DFT results

polar orthorhombic HfO2 (Pca21, orthorhombic), Ce_Hf center | HSE | d_NN(Ce–O) at q = 0: 2.10 Å | off-center displacement of Ce (charge state 0): 0.10 Å | d_NN(Ce–O) at q = -1: 2.20 Å | off-center displacement of Ce (charge state -1): 0.12 Å
antiferroelectric PbZrO3, Ce_Zr center | DD-RSH-CAM (remark: this charge state isn't settled) | d_NN(Ce–O) at q = +4: 2.07 Å | off-center displacement of Ce (charge state +4): 0.13 Å | d_NN(Ce–O) at q = 0: 2.12 Å | off-center displacement of Ce (charge state 0): 0.03 Å | d_NN(Ce–O) at q = -1: 2.24 Å | off-center displacement of Ce (charge state -1): 0.09 Å